Calculated properties

Within HSE06, Cd2Mg2S3Se (Pmm2) (at 2 GPa) is found to have a calculated lowest direct band-gap energy E_dir of 2.932 eV.